DFT results

* InNaS2 in I-42d, No. 122: PET-MAD-S 1.6 (machine-learned potential) shear modulus (VRH average) 9.23 GPa, E_VRH 25.28 GPa, νH 0.369, longitudinal sound velocity vl (polycrystalline) 3.747 km s⁻¹, S-wave velocity of the polycrystalline material 1.707 km s⁻¹, elastic Debye temperature θD 192.3 K
* Co3Fe2Ni3 in R-3m, No. 166: SevenNet-0 (machine-learned potential) shear modulus (VRH average) 42.22 GPa, E_VRH 112.5 GPa, elastic stiffness constant C11 219.9 GPa, elastic stiffness constant C12 68.48 GPa, elastic stiffness constant C13 35.02 GPa, elastic stiffness constant C33 292.1 GPa
* CaMg2Bi2 in P-3m1: DFT (PBEsol) shear modulus (VRH average) 24.02 GPa, E_VRH 59.59 GPa, elastic stiffness constant C11 72.64 GPa, elastic stiffness constant C12 26.23 GPa, elastic stiffness constant C13 21.38 GPa
* Ge3LiP3 in Pmc21, No. 26: SevenNet-l3i5 (machine-learned potential) shear modulus (VRH average) 17.34 GPa, E_VRH 43.78 GPa, νH 0.263, longitudinal sound velocity vl (polycrystalline) 3.858 km s⁻¹, S-wave velocity of the polycrystalline material 2.189 km s⁻¹, elastic Debye temperature θD 263.3 K